According to HSE06, the calcium–chlorine complex (CaGa–ClO) in beta-gallium oxide in C2/m, no. 12 (charge +1, spin 1/2, on the O site with 3 Ga at a mean 1.91 Å and the Ga site with 6 O at a mean 2.00 Å, about C1 symmetry, nucleus: Ga with 4 O at 1.83 to 1.87 Å, 4.32 Å from the atom with the most spin) (remark: the isotropic part lacks core polarization) has a ⁶⁹Ga isotropic hyperfine coupling of -5.40 MHz and a Ga-69 dipolar hyperfine constant A_dip (A∥ = A_iso + 2A_dip) of 1.45 MHz.

At the HSE06-D3(BJ) on r²SCAN+rVV10 geometries level, a bilayer of GaSe-type GaInS2 (S-Ga-In-S from the bottom) on SnSe2 in AbC CbbC stacking (sites lettered from the bottom, anions in capitals, strained to a common lattice) (remark: not checked against measurements; sensitive to the layer spacing, which this method didn't relax) shows an energy relative to AbC AccA stacking of 105.33 meV per unit cell.